Calculated properties

When trigonal TiW₃C₂Ge₂ in P3m1, trigonal is calculated with rMS-RPBEl, the computed E_g is 0.00 eV.

When tetragonal Al₃Co₆MoTa₂ in P4/mmm, tetragonal is calculated with DFT (PBEsol), the enthalpy of formation is -0.38 eV per atom.

We ran HSE06 hybrid DFT on Hf3Pb3C4Ge2 in Pmm2 and found that its mean density of states in a window of roughly ±0.4 eV centred on E_F is 0.285 states/eV per atom.

When orthorhombic AlPd₂Pt in Fmmm, orthorhombic (-1% uniaxial strain along [100]) is calculated with DFT (PBEsol), the atomic volume is 14.4 Å³ per atom.

We ran HSE06 hybrid DFT on hexagonal Zn₂Cs₂SbP in P6̄m2, hexagonal and found that its photon energy at which the absorption coefficient reaches 10 μm⁻¹ is 1.926 eV, its 589 nm reflectivity is 29.11 %, its RI at 589 nm is 3.227, its extinction coefficient at 589 nm is 0.585, its RI at 193 nm is 1.537 and its extinction coefficient at 193 nm is 1.642.

When triclinic GaMgF₅ in P1̄, triclinic is calculated with DFT (PBEsol), the conduction-band effective mass is 0.62 mₑ.

When triclinic C₆H₄S₄ in P1̄, triclinic (at 4.5 GPa) is calculated with MVS, the hole effective mass (harmonic mean over directions) is 1.580 mₑ.

We ran r2SCAN meta-GGA on Ta2Ag3 in I4/mmm (on the lattice of Ta2Cu3) and found that its average nearest-neighbor distance is 2.676 Å and its ⟨d_NN⟩ (Ag site, 12-fold coordination) is 2.711 Å.

When rhombohedral Al₆PAs₅ in R3, rhombohedral is calculated with MACE-MPA-0 (machine-learned potential), the compression modulus is 86 GPa.

When tetragonal NiIrMnTi in P4₂/mmc, tetragonal (on the lattice of TiMnIrRu) is calculated with PET-OMat-S (machine-learned potential), the modulus of rigidity (Hill average) is 27.28 GPa, the Hill-averaged Young's modulus is 75.82 GPa, the second-order elastic constant C11 is 233.8 GPa, the second-order elastic constant C12 is 61.94 GPa, the second-order elastic constant C13 is 159.8 GPa and the second-order elastic constant C33 is 173.6 GPa.

We ran r2SCAN+D3(BJ) on trigonal V₂HfSSe₅ in P3m1, trigonal and found that its atomic volume is 21.3 Å³ per atom.

When orthorhombic copper antimony ditelluride in Cmmm, orthorhombic is calculated with r2SCAN meta-GGA, the enthalpy of formation is 0.10 eV per atom.

We ran r2SCAN meta-GGA on rhombohedral ZnCd₂Mg₂Te₅ in R3m, rhombohedral and found that its unit-cell edge length a is 4.214 Å, its unit cell dimension c is 51.82 Å, its mass density is 6.107 g/cm³ and its average nearest-neighbor distance is 2.963 Å.

When tetragonal AuYBa₂O₆ in P4/mmm, tetragonal (P4/mmm order with 67% unlike pairs) is calculated with PET-OMAD-S (machine-learned potential), the atomic volume is 14.9 Å³ per atom.

We ran TASK on Cr5B3 in I4/mcm and found that its mean density of states in a window of roughly ±0.4 eV centred on E_F is 0.734 states/eV per atom.

When LaSeO in Cmce (on the lattice of LaSO) is calculated with HSE06 hybrid DFT, the computed smallest direct gap is 2.378 eV and the median optical transition energy is 6.650 eV.